{"compound": "Sr₁₀N₄SeS₃", "space_group": "No. 1", "system": "-2% (010) biaxial strain", "method": "MS0", "calculated lowest direct bandgap [eV]": 1.374}